First-principles data

SevenNet-0 (machine-learned potential) predicts that Ga1 Mg6 Zn1 (#139) has a volume of 20.8 Å³ per atom. MACE-MPA-0 (machine-learned potential) predicts that Cl1 Cs3 I2 (#164) has a volume of 53.7 Å³ per atom.